Simulation summary

gallium antimonide in No. 216, intrinsic stacking fault (ISF) on (111), 2% in-plane biaxial compression, periodic images 50 Å apart by TASK on r²SCAN geometries (remark: not checked against measurements; a shift away from the gap comes only from the repetition) -> calculated band gap narrowing 0.011 eV, valence band edge relative to the perfect crystal's 0.020 eV, conduction band edge relative to the perfect crystal's 0.009 eV
bare Mo(110) slab, reaction Hf(MeCp)2Me(OMe) → Hf(MeCp)2(OMe)* + Me* (Hf(MeCp)2Me(OMe) = methoxo(methyl)bis(methylcyclopentadienyl)hafnium), A = 1.12 nm², P = 10 Pa by transition-state theory on rev-vdW-DF2//r²SCAN+rVV10 (remark: this method missed its lab check on sticking probabilities; with estimated vibrations) -> log10 of the reverse rate constant in s⁻¹ (250 °C) -4.0, log10 of the reaction probability per collision (250 °C) 0.0
Si–Si bond cleavage by water in the presence of aqueous ethylenediamine in the Si model cluster SiH(SiH3)2-SiH3, associative attack at 1 molar etchant, with 3 more water molecules included explicitly by ωB97M-V/SMD//B3LYP-D4 (remark: this method missed its lab check) -> Gibbs energy barrier at 25 °C (largest rise from the reactants or any minimum reached first) 81.4 kJ/mol, log10 of the Eyring rate per bond in s⁻¹ (25 °C, 1 mol/L of etchant) -1.5, log10 of the second-order Eyring rate constant per bond in L mol⁻¹ s⁻¹ (25 °C, dilute limit) -1.5
amorphous indium gallium oxide with an atomic In:Ga ratio of 2:1, Ga atom (bonded to 4 O; 2.37 Å from the defect) at interstitial H (charge -1; as a hydroxyl; nearest metals Ga at 2.4 Å, In at 2.4 Å, Ga at 2.4 Å, In at 2.7 Å and Ga at 2.7 Å) by HSE06 on r²SCAN geometries (remark: such values missed their lab check; a learned potential made the glass; the structure isn't a minimum in HSE06; metals trap two of the electrons, and in HSE06 such forms are almost never as stable as charge +1) -> quadrupole coupling C_Q of ⁷¹Ga 24.1 MHz
S-doped Ru(0001) (one substitutional dopant, site 4.2 Å below the surface) by BEEF-vdW on rescaled rev-vdW-DF2 geometries (remark: the same calculation in rev-vdW-DF2 missed its lab check on pure metals) -> substitution energy (S taken from gaseous H2S minus H2, Ru returned to solid Ru) 1.97 eV
Al-terminated Al3Ta(110) with an adlayer of Br atoms, 1.4 nm² of surface per periodic cell by RPBE//rev-vdW-DF2 (remark: not checked against measurements; lies above a mixture of thinner and denser layers in rev-vdW-DF2) -> mean formation energy per adsorbate (5.7 per nm², against Br2(g)) -1.58 eV
monoclinic hafnium oxide, vacancy–vacancy complex (V_O–V_O), charge -3, spin 1/2, on the O site with 4 Hf at a mean 2.20 Å and the O site with 4 Hf at a mean 2.20 Å, about Ci symmetry, nucleus: Hf with 7 O at 2.06 to 2.26 Å, 3.37 Å from the atom with the most spin, mean of 2 alike by hybrid DFT (HSE06) (remark: hardly checked against measurements for such a metal; the orbital term is left out, and may be large; the isotropic part lacks core polarization) -> principal ¹⁷⁷Hf hyperfine value (smallest in size) 10.8 MHz, principal ¹⁷⁷Hf hyperfine value (middle in size) 11.2 MHz, principal ¹⁷⁷Hf hyperfine value (largest in size) 11.5 MHz
gas-phase dissociative ionization e⁻ + SiH2(OMe2) → SiH(OMe2)⁺ + H + 2 e⁻ by r²SCAN-D4//ωB97X-D3(BJ) (remark: not checked against measurements) -> thermochemical threshold energy at 0 K 9.30 eV
amorphous Si3N4 with 4.3 NH2 and 4.3 NH per nm², reaction NH2* + EtSH → SEt* + NH3 (EtSH = ethanethiol), 1.16 nm² cell by HSE06-D3(BJ)//r²SCAN+rVV10 (remark: not checked against measurements; its edge-sharing tetrahedra may be unusually reactive; one patch of a glass that a learned potential made; the slab has a lower form) -> reaction energy (from the separated reactants to the adsorbed products) -0.85 eV, reaction energy (from the separated reactants to the separated products) -0.30 eV, desorption energy of the gaseous product 0.54 eV
individual Cu atom on the (111) surface of Au by RPBE (remark: the same calculation in r2SCAN+rVV10 missed its lab check on metal adatoms) -> adsorption energy from the free atom (negative if bound) -2.183 eV
P + Zn system (two neutral atoms in free space), lowest-energy state found, with respect to the isolated atoms by scalar-relativistic Hartree-Fock (remark: not checked against measurements) -> interaction energy (0.5 Å apart) 878.2 eV, interaction energy (0.6 Å apart) 507.9 eV, interaction energy (0.7 Å apart) 285.9 eV, interaction energy (0.8 Å apart) 165.6 eV, interaction energy (0.9 Å apart) 101.0 eV, interaction energy (1 Å apart) 64.80 eV
a-HfSiO4, reaction Hf-O + H2O → Hf-OH + H-O of one molecule with one Hf-O bond, at one 1.98 Å bond picked as typical, with the attacked Hf bonded to 6 O, and the leaving O to 1 Si and 1 Hf at an angle of 134° to the bond, in the product by r²SCAN+rVV10 (remark: a learned potential made the glass; other bonds change too; the attacked bond doesn't fully break) -> distance from the attacked Hf to the leaving O 2.15 Å, distance from the attacked Hf to the molecule's O 2.14 Å, distance from the molecule's O to the transferred H 3.30 Å, distance from the leaving O to the transferred H 1.01 Å
gaseous Cu(acac)(NCMe), name: (acetonitrile)(acetylacetonato)copper by r²SCAN-D4//ωB97X-D3(BJ) (remark: not checked against measurements; the double hybrid and the other functionals disagree) -> vertical ionization energy 6.61 eV, adiabatic ionization energy 6.31 eV
the gas-phase ion-pair formation e⁻ + Ir(allyl)2 → Ir(allyl)⁺ + allyl⁻ + e⁻ by PBE0-D3(BJ)//ωB97X-D3(BJ) (remark: not checked against measurements) -> thermochemical threshold energy at 0 K 10.17 eV
w-AlN:Sc with Sc at 41.7% of cation sites, (0001) film, equibiaxial strain +2%, one SQS realization (Al28Sc20N48), single polarization domain by DFT (r2SCAN) (remark: not checked against measurements) -> elastic constant C11 285 GPa, elastic constant C12 144 GPa, elastic constant C13 134 GPa, elastic constant C33 129 GPa, elastic constant C44 119 GPa
clean RuO2(110) with adsorbed H2S, coverage 0.85 per nm², reacted: split into SH (on Ru) and H (on O), 1 S-H bond opened by vdW-DF2 (remark: the same calculation in r2SCAN+rVV10 missed its lab check; other products may be lower) -> reactive adsorption energy from the gas (negative if exothermic) -1.63 eV
Ca2MgPd2 in No. 71, r²SCAN geometry, a < b < c setting by HSE06 + Boltzmann transport with a constant relaxation time (remark: the same calculation in r2SCAN missed its lab check on Hall coefficients for a constant mean free path; the mean Hall coefficient's sign depends on the scattering that is assumed) -> ordinary weak-field Hall coefficient at 295 K (negative if electron-like) (field along a) -0.341 ×10⁻¹⁰ m³/C, ordinary weak-field Hall coefficient at 295 K (negative if electron-like) (field along b) -1.01 ×10⁻¹⁰ m³/C, ordinary weak-field Hall coefficient at 295 K (negative if electron-like) (field along c) 0.040 ×10⁻¹⁰ m³/C, ordinary weak-field Hall coefficient at 295 K (negative if electron-like) (averaged over directions) -0.436 ×10⁻¹⁰ m³/C
diamond cubic silicon in No. 227, chromium–aluminum complex (Cr_i–Al_Si), charge 0, spin 5/2, about C3v symmetry, nucleus: Si with 4 Si at 2.32 to 2.41 Å and 1 Cr at 2.50 Å, 2.5 Å from the atom with the most spin, mean of 3 alike by hybrid DFT (HSE06) (remark: the isotropic part lacks core polarization) -> principal ²⁹Si hyperfine value (smallest in size) 8.14 MHz, principal ²⁹Si hyperfine value (middle in size) 8.86 MHz, principal ²⁹Si hyperfine value (largest in size) 10.3 MHz
cobalt monosilicide in No. 198, unsupported (100) film with a thickness of 1.1 nm, made, thickness 20 atomic layers, each face terminated by Co and Si and cut 0.87 Å above the subsurface Co/Si layer, ordered F adatoms on the top face only, areal density 5.2 nm⁻² by DFT (r2SCAN) (remark: not checked against measurements; magnetic here, unlike the bulk, perhaps spuriously) -> adsorption energy per F atom (against ½ F2, negative if bound, without zero-point energy) -3.92 eV
aqueous cleavage of the Ti-N bond of Ti(OH)3-NH2 (a cluster model of the oxidised surface of a nitride of Ti) by HO2⁻ (keeping its O-O bond), 3 additional explicit H₂O, etchant at 1 mol L⁻¹, path starting with binding of the new group at the metal center by ωB97M-V/C-PCM//B3LYP-D4 (remark: this method missed its lab check; the metal has fewer neighbors than in many solids, so may react far more easily than its film; the metal may hold too few waters; ωB97M-V's barriers on metals are below measured ones) -> Gibbs energy barrier at 25 °C (largest rise from the reactants or any minimum reached first) 49.7 kJ/mol, log10 of the Eyring rate per bond in s⁻¹ (25 °C, 1 mol/L of etchant) 4.1
dried non-crystalline SiO2 featuring exposed, strained Si sites and free OH groups at an areal density of 1.4 nm⁻², MoCl5 adsorbed, cell footprint 1.45 nm² by HSE06-D3(BJ)//r²SCAN+rVV10 (remark: not checked against measurements; one patch of a glass that a learned potential made; the slab has a lower form) -> molecular adsorption energy (negative if bound) -1.08 eV
amorphous gallium zinc oxide with an atomic Ga:Zn ratio of 1:5, Zn atom (bonded to 4 O at 1.91 to 2.06 Å) (the higher in coupling of 2 such), quenched, defect-free, sample ID 2 by DFT (r2SCAN) (remark: such values missed their lab check; a learned potential made the glass) -> quadrupole coupling C_Q of ⁶⁷Zn 23.5 MHz, field-gradient asymmetry η 0.29
the gas-phase dissociative ionization e⁻ + Ir(C4H6) → Ir + 1,3-C4H6⁺ + 2 e⁻, ligand: butadiene by ωB97M-V//ωB97X-D3(BJ) (remark: not checked against measurements; unsure, as CCSD(T) disagrees; includes a large, rough spin-orbit shift) -> thermochemical threshold energy at 0 K 10.76 eV
pristine (001) facet of C54-type TiSi2, surface Si atom (bonded to 2 Si and 3 Ti, and to C of the adsorbate; 0.3 Å above the adsorbate-free surface's top heavy atom) beside reacted GaEt3 (split into C4H10Ga (on Si and Ti) and C2H5 (on Si and Ti)), 0.64 nm⁻² coverage by r²SCAN ΔSCF on r²SCAN+rVV10 geometries (remark: its lab check passed, but had no case like this; the thin slab distorts; the surface is metastable, as it has a lower form; other products may be lower) -> core-level Si 2p3/2 binding energy (from the Fermi level, calibrated to one measured line) 99.30 eV, core-level Si 2p3/2 binding-energy shift (relative to the substrate's own line) 0.33 eV, initial-state part of the Si 2p3/2 shift (relative to the substrate's own line) 0.27 eV, final-state (screening) part of the Si 2p3/2 shift (relative to the substrate's own line) 0.06 eV
amorphous InGaZnO4 of low density (5.53 g/cm³), O atom (bonded to 1 In, 1 Ga and 1 Zn; 3.48 Å from the defect) at an O vacancy (charge +2; the missing O was bonded to 2 In and 1 Zn; nearest metals Zn at 2.8 Å, In at 2.9 Å, Zn at 3.2 Å, In at 3.3 Å and Ga at 3.6 Å) by DFT (r2SCAN) (remark: such values missed their lab check; a learned potential made the glass) -> quadrupole coupling C_Q of ¹⁷O 5.04 MHz, field-gradient asymmetry η 0.53
loss of one O atom from adsorbed O3 to the Cu(111) surface, leaving O2* and O* by harmonic transition-state theory on optB88-vdW//rev-vdW-DF2 (remark: the same calculation in rev-vdW-DF2 missed its lab check on barriers; it probably has a faster way to split) -> log10 of the forward rate constant in s⁻¹ (200 °C) 12.8, log10 of the forward rate constant in s⁻¹ (300 °C) 12.8, log10 of the forward rate constant in s⁻¹ (400 °C) 12.9, log10 of the backward rate constant in s⁻¹ (300 °C, per site at unit coverages) -1.4, log10 of the reaction probability per collision from the gas (300 °C) 0.0
Cr + Re system (two neutral atoms in free space), lowest-energy state found, with respect to the isolated atoms by scalar-relativistic Hartree-Fock (remark: not checked against measurements) -> interaction energy (0.3 Å apart) 9960.2 eV, interaction energy (0.35 Å apart) 6632.8 eV, interaction energy (0.4 Å apart) 4509.2 eV, interaction energy (0.45 Å apart) 3142.9 eV, interaction energy (0.5 Å apart) 2252.7 eV, interaction energy (0.6 Å apart) 1226.2 eV
gaseous Ir(PF3)3⁺, singlet, cation of: tris(trifluorophosphine)iridium by ωB97X-D3(BJ) -> zero-point energy 0.928 eV
gas-phase reaction BH2(NHtBu) → BH2 + NHtBu by a collision-limit estimate on r²SCAN-D4//PBE0-D3(BJ) (remark: not checked against measurements) -> log10 of an upper bound on the high-pressure rate constant in s⁻¹ (200 °C) -40.5, log10 of an upper bound on the high-pressure rate constant in s⁻¹ (300 °C) -30.0, log10 of an upper bound on the high-pressure rate constant in s⁻¹ (400 °C) -22.6
cobalt disilicide in No. 225, zinc in an interstitial position by DFT (r2SCAN) -> relaxation volume (192-site supercell) 9.5 Å³, distance from the defect atom to the nearest Si atom 2.48 Å, Bader charge of the Zn defect atom 0.45 e
reaction Ta((CH3)3CN)(N(CH3)2)(NH2)* → Ta((CH3)3CN)(N(CH3)2)* + NH2* on N-terminated ε-TaN(10-11) by RPBE//rev-vdW-DF2 (remark: this method puts whole depositions too far uphill) -> reaction energy (each species adsorbed separately) -0.14 eV
the reaction CNH2* → CNH* + H* on Al-terminated γ-TiAl(110) by RPBE//rev-vdW-DF2 -> activation barrier from the adsorbed reactant 1.34 eV